First-principles data

LAK run on TaW (space group Cmmm) finished: density of states within about 0.2 eV of the Fermi level = 0.768 states/eV per atom, mean Fermi velocity = 6.010 10⁵ m/s
MS2 run on Zr2NCl (space group P-6m2), +2.4% equibiaxial strain in (0001), other strain components zero finished: density of states within about 0.2 eV of the Fermi level = 0.432 states/eV per atom, mean Fermi velocity = 3.725 10⁵ m/s
PBE+D3(BJ) run on ordered NbSSe0.5Te0.5 (space group P3m1) finished: density of states within about 0.2 eV of the Fermi level = 1.026 states/eV per atom
optB88-vdW run on NbCd (space group Pmma), +1% equibiaxial strain in (001), other strain components zero finished: density of states within about 0.2 eV of the Fermi level = 0.842 states/eV per atom, mean Fermi velocity = 3.615 10⁵ m/s
DFT (PBEsol) run on V6FeNi (space group Pm-3) (remark: doubtful: the average over energy may be far from the value at the Fermi level itself, and can even change the other way) finished: density of states within about 0.2 eV of the Fermi level = 0.878 states/eV per atom
WC run on Si3CGe2 (space group P3m1) finished: density of states within about 0.2 eV of the Fermi level = 0.140 states/eV per atom
DFT (PBEsol) run on ordered W0.5Mo0.5N (space group Pmc21), +3% equibiaxial strain in (100), other strain components zero finished: density of states within about 0.2 eV of the Fermi level = 0.486 states/eV per atom, energy relative to the unstrained cell = 49.14 meV/atom, mean in-plane stress, positive in tension = 24.54 GPa
revPBE run on ordered CoNiGe0.5Si1.5 (space group Pm), keeping the Co2Pt2GeSi3 lattice finished: density of states within about 0.2 eV of the Fermi level = 0.363 states/eV per atom